Computed values

Task: estimate the rev-vdW-DF2//r²SCAN+rVV10 result for the reaction SiH3CH3(g) + H* → SiH2CH3* + H2(g) (exchange with a surface group; the two bonds swap partners) at a surface Si atom on hydrogen-terminated Si(001)-2×1 surface (periodic cell with a 2.36 nm² cross section) (remark: not checked against measurements).
Answer: adsorption energy E_ads of the reactant (negative = exothermic) -0.26 eV, E_rxn (non-interacting reactants to non-interacting products) -0.28 eV, relative energy of the adsorbed product state before desorption (separated reactants = 0) -0.33 eV and energy change on desorption of the product molecule (adsorbed → gas) 0.05 eV

Q: What does r²SCAN+rVV10 give for the reaction Si2H6(g) → Si2H5* + H* (dissociative adsorption; Si2H5 goes to the Ge atom and H to the Si atom) at two bonded surface atoms (bare Si and bare Ge) on otherwise H-passivated Si(110) surface (1.25 nm² slab cell) (remark: not checked against measurements)?
A: The E_ads before reaction (negative = bound) is -0.47 eV and the reaction energy relative to the separated reactants is -2.14 eV.

Task: estimate the rev-vdW-DF2//r²SCAN+rVV10 result for the reaction Zr-O-H* + HfCl4 → Zr-O-HfCl3* + HCl (next cycle's ligand exchange; following O-H* + ZrCl4 → O-ZrCl3* + HCl and then O-ZrCl3* + H2O → O-ZrCl2(OH)* + HCl and then O-ZrCl2(OH)* + H2O → O-ZrCl(OH)2* + HCl and then O-ZrCl(OH)2* + H2O → O-Zr(OH)3* + HCl; the grafted Zr is bonded to one O and one OH of the surface) on α-cristobalite SiO2(101) terminated by 4.9 non-geminal single silanol groups per nm² (1.63 nm² slab cell) (remark: not checked against measurements).
Answer: E_ads before reaction (negative = bound) -1.75 eV, reaction energy with both reactants and products at infinite separation -0.52 eV, ΔE_rxn from the separated reactants to the separated products, at the most favourable site found -0.59 eV, energy change from separated reactants to products still adsorbed on the surface -0.65 eV and energy needed to release the adsorbed product into the gas phase 0.12 eV

Task: estimate the rev-vdW-DF2//r²SCAN+rVV10 result for the reaction AlCH3(g) + H* → AlH(CH3)* (insertion in a surface bond) at a surface Si atom at a step's edge on H-terminated 4H-SiC(000-1) with bilayer steps (2.62 nm² slab cell) (remark: not checked against measurements).
Answer: E_ads before reaction (negative = bound) -0.43 eV and reaction energy relative to the separated reactants -1.08 eV